Computed values

- Sc3RhCu2, (10-10) film, about 8 Å thick ({211} on the underlying cubic axes), with Au for the outermost Cu: r2SCAN DOS within ~0.2 eV of EF 0.724 states/eV per atom